First-principles data

crystal	space group	case	theory	calculated bandgap energy [eV]	expt.
magnesium indium selenide (MgIn2Se4)	No. 12	start: r²SCAN	GW (G₀W₀@r2SCAN)	2.38	-
beryllium vanadium oxide (BeV2O6)	No. 2	-	HSE06	4.20	-
rubidium tantalum telluride (Rb3TaTe4)	No. 217	-	HSE06	2.05	-
barium tin sulfide (BaSnS2)	No. 14	start: r²SCAN	GW (G₀W₀@r2SCAN)	2.79	band gap = 2.4 eV (monoclinic)
ordered Cs0.25K0.75F	No. 214	-	HSE06 with spin-orbit coupling	7.62	-
rubidium bismuth fluoride (RbBiF6)	No. 225	-	G0W0 with spin-orbit coupling	8.57	-
potassium tin bromide (KSnBr3)	No. 198	-	r²SCAN	3.35	-
magnesium carbide (Mg2C3)	No. 58	-	DD-r2SCANH	3.02	-
double perovskite Ca2CrO6Os	-	-	PBE	0.25	-
lithium bismuth oxide (LiBiO2)	No. 43	-	HSE06	2.23	-
potassium tin sulfide (KSnS3)	No. 2	-	r2SCAN+rVV10	1.60	-
PTeTh	No. 14	-	HSE06	0.43	-
copper hafnium nitride (CuHf2N3)	No. 166	-	r²SCAN	1.66	-
Cl3IrTe6	No. 167	-	r2SCAN+D4	1.31	-
CsWF7	R3m	-	PBE0	7.31	-
Br3CeN	No. 22	-	HSE06	4.61	-
CsF5H4	No. 43	-	HSE06	9.68	-
uranium platinum silicide (U2Pt3Si)	No. 194	-	PBE	0.00	-
KO3Sb	No. 227	-	HSE06	3.25	-
Ca2Co3Ge5	Ibam	-	r²SCAN	0.00	-
LiMgF3	R3c	-	HSE06	10.12	-
iron nickel boride (Fe3NiB2)	No. 42	-	r²SCAN	0.00	-
CuFe4Au3O12	Im-3	-	r²SCAN	0.00	-
zinc iron chromium oxide (ZnFeCrO4)	No. 74	-	r²SCAN	0.63	-
sodium phosphide (NaP)	No. 20	-	HSE06	1.72	-
ordered BSe0.25S0.75	No. 164	-	DD-r2SCANH with spin-orbit coupling	3.65	-
AcSeBr	P21/c	-	HSE06	3.63	-
yttrium silver bismuth selenide (YAg2BiSe4)	No. 74	-	HSE06	0.98	-
AuBrCuI	No. 67	-	HSE06	1.87	-
Cs2Ni3S4	Fmmm	-	PBE	0.87	-
silver copper iodide (Ag3CuI4)	No. 215	-	HSE06	2.43	-
Mn2O(SeO3)2	C2	-	r2SCAN+U+rVV10	1.01	-